Formula; Symmetry; System; Functional; 1D u_rms(H) at 298 K (r2SCAN) [Å]
GdH6MnOs; F-43m; element: H; r2SCAN, harmonic; 0.220